Calculated properties

Crystal & Space group & Case & Theory & Remark & Result \\
\hline
Zr$_3$Co$_8$In intermetallic & P3m1 & iron replacing cobalt (site 2 of 4), sublattice concentration 1/24 & DFT (r2SCAN) & - & substitution energy 0.00 eV \\
Hf$_2$V$_3$Rh intermetallic & R$\bar{3}$m & neutral vanadium-on-rhodium antisite, relative to the pure elements, supercell of 24 atoms & DFT (r2SCAN) & - & formation energy 2.01 eV \\
Sr$_3$Mg$_2$ intermetallic & P4/mmm & - & PET-OMAD-S (machine-learned potential) & - & formation energy -0.04 eV per atom \\
La$_2$Ti$_2$SiO$_9$ & C2/m & vanadium replacing titanium (site 1 of 2), sublattice concentration 1/4 & hybrid DFT (HSE06) & doubtful & calculated widest gap near the Fermi level 2.782 eV; net spin moment of the cell 1 μB \\